First-principles data

r2SCAN gives Hf0.5Zr0.5O2:Sn (Pca2₁, Sn on 6.25% of cation sites) ((111) film at +2% biaxial strain, one quasi-random Hf15Zr15Sn2O64 cell, uniform polarization reversal through the tetragonal structure) (remark: the same calculation in r2SCAN+rVV10 missed its lab check; real films switch at far lower fields) an intrinsic coercive field from the maximum slope of the switching path, forward of 9.8 MV/cm and an intrinsic Ec from the steepest slope of the path (backward) of 9.9 MV/cm.